| Crystal | Space group | Case | Functional | Remark | Result |
|---|---|---|---|---|---|
| orthorhombic NbW₂ | Cmmm | - | MS2 | - | near-Fermi-level density of states (DOS, window half-width ≈ 0.2 eV) 0.434 states/eV per atom |
| monoclinic Ti₂N₂O | C2/m | - | r2SCAN+D3(BJ) | - | ΔHf -2.15 eV/atom |
| CuAu I | - | uniaxial [001] strain of -0.8% | revTPSS | doubtful | mean carrier speed at the Fermi energy 9.562 10⁵ m/s |
| rhombohedral AlB₄N₄P | R3m | - | PBEsol | - | near-Fermi-level density of states (DOS, window half-width ≈ 0.2 eV) 0.051 states/eV per atom; Hill shear modulus 172.7 GPa; Hill-averaged Young's modulus 422.7 GPa; second-order elastic constant C11 472.3 GPa; second-order elastic constant C12 127.2 GPa; second-order elastic constant C13 109.1 GPa |